PBEsol + SOC predicts that Rh3Ce (space group Pm-3m) has a Tc assuming an effective Coulomb repulsion μ* of 0.10 of 0.00 K and a Tc assuming an effective Coulomb repulsion μ* of 0.16 of 0.00 K.

r²SCAN gives PdAsSe (space group P213) a Tc assuming an effective Coulomb repulsion μ* of 0.10 of 1.9 K and a Tc assuming an effective Coulomb repulsion μ* of 0.16 of 0.54 K.

PBEsol + SOC gives Pt5YSb (space group P4/mmm) a Tc assuming an effective Coulomb repulsion μ* of 0.10 of 0.00 K and a Tc assuming an effective Coulomb repulsion μ* of 0.16 of 0.00 K.

r²SCAN gives Cu16Mg6Si7 (space group Fm-3m) a Tc assuming an effective Coulomb repulsion μ* of 0.10 of 0.00 K and a Tc assuming an effective Coulomb repulsion μ* of 0.16 of 0.00 K.

PBEsol + SOC gives CsCl-type LuHg (space group Pm-3m) a Tc assuming an effective Coulomb repulsion μ* of 0.10 of 0.71 K and a Tc assuming an effective Coulomb repulsion μ* of 0.16 of 0.18 K.

PBEsol + SOC gives PtScGe (space group Pnma) a Tc assuming an effective Coulomb repulsion μ* of 0.10 of 0.87 K and a Tc assuming an effective Coulomb repulsion μ* of 0.16 of 0.17 K.

r²SCAN gives HfTi3N4 (space group Cmmm) a Tc assuming an effective Coulomb repulsion μ* of 0.10 of 16 K and a Tc assuming an effective Coulomb repulsion μ* of 0.16 of 9.4 K.

PBEsol + SOC predicts that C40 tantalum disilicide has a Tc assuming an effective Coulomb repulsion μ* of 0.10 of 1.0 K and a Tc assuming an effective Coulomb repulsion μ* of 0.16 of 0.14 K.